{"formula": "NbWS4", "case": "sheet", "xc": "DFT (PBE)", "E_vac − EF [eV]": 5.88}
{"formula": "CuO (cupric oxide)", "case": "atomically thin sheet", "xc": "DFT (PBEsol)", "E_vac − EF [eV]": 5.37}
{"formula": "TiSnSe4", "case": "atomically thin sheet", "xc": "DFT (PBE)", "E_vac − EF [eV]": 5.91}
{"formula": "VS2", "case": "sheet, -1.2% biaxial strain in its plane", "xc": "PW91", "E_vac − EF [eV]": 5.51}
{"formula": "AlVSe4", "case": "atomically thin sheet, biaxially strained in plane by -0.75%", "xc": "DFT (PBE)", "E_vac − EF [eV]": 5.49}
{"formula": "FeI2", "case": "sheet", "xc": "DFT (PBEsol)", "E_vac − EF [eV]": 4.87}
{"formula": "Sc2Sn2S5", "case": "atomically thin sheet", "xc": "DFT (LDA)", "remark": "doubtful", "E_vac − EF [eV]": 5.76}
{"formula": "NbWS2Se2", "case": "atomically thin sheet, biaxially strained in plane by +4.5%", "xc": "DFT (PBE)", "remark": "doubtful", "E_vac − EF [eV]": 5.85}
{"formula": "HfTaS2Te2", "case": "atomically thin sheet, biaxially strained in plane by +0.5%", "xc": "r²SCAN+rVV10", "E_vac − EF [eV]": 4.69}
{"formula": "VSnS4", "case": "atomically thin sheet, +1% in-plane uniaxial strain perpendicular to the shortest lattice vector", "xc": "DFT (PBEsol)", "E_vac − EF [eV]": 5.93}
{"formula": "VNi3Te8", "case": "atomically thin sheet", "xc": "DFT (LDA)", "remark": "not the ground state", "E_vac − EF [eV]": 4.75}
{"formula": "Ni2SeTe", "case": "atomically thin sheet", "xc": "rSCAN", "remark": "doubtful", "E_vac − EF [eV]": 5.09}
{"formula": "ZrSeTe", "case": "atomically thin sheet", "xc": "DFT (LDA)", "E_vac − EF [eV]": 5.16}
{"formula": "TiGePTe2", "case": "atomically thin sheet", "xc": "DFT (PBEsol)", "remark": "doubtful", "E_vac − EF [eV]": 4.92}
{"formula": "TiTe2 (titanium ditelluride)", "case": "atomically thin sheet", "xc": "r²SCAN+D3(BJ)", "E_vac − EF [eV]": 4.95}
{"formula": "HfTe2 (hafnium ditelluride)", "case": "atomically thin sheet", "xc": "RPBE+SOC", "E_vac − EF [eV]": 4.53}